First-principles data

At the HISS level, a nanosheet of Zr2TaSnSe8 in Pm, #6 (1L) shows a density of states within about 0.2 eV of the Fermi level of 0.211 states/eV per atom.

According to GW (G₀W₀@r2SCAN), the neutral point defect H_i in CsNaPbF6 in P312, #149 (calculated in a cell of 27 atoms) has a calculated gap between filled and empty levels of 3.841 eV.

At the GGA-PBEsol level, Te substituting for S (next to 1 Cu and 3 Ti) in Cu2Ti3CrS8 in R-3m (1 in 16) (remark: not the ground state) shows a substitution energy of 1.66 eV.

At the vdW-DF-C09 level, the (110) surface of PtIn5 in I4/mcm (3.5 Å film) shows a density of states within about 0.2 eV of the Fermi level of 0.587 states/eV per atom.

According to PET-OMat-S (machine-learned potential), the point defect Si_Ge in La3In4Ge in I4/mcm, #140 (1 out of 4) has a substitution energy of 0.46 eV.

According to r²SCAN, the (101) surface of Fe4CoGa in P4/mmm (10.8 Å film) has a work function of 4.03 eV.

According to evGW0@r2SCAN, the neutral point defect Vac_Al (site 2 of 2) in Mg2Al4Si5O18 in Cccm, #66 (calculated in a cell of 58 atoms) (remark: doubtful) has a calculated widest gap near the Fermi level of 3.018 eV.

According to r²SCAN, the neutral point defect Cs_i in CsFeMo2O8 in P-3, #147 (calculated in a cell of 36 atoms) (remark: not the ground state) has a net spin moment of the cell of 14 μB and a largest spin moment on one atom of 3.908 μB.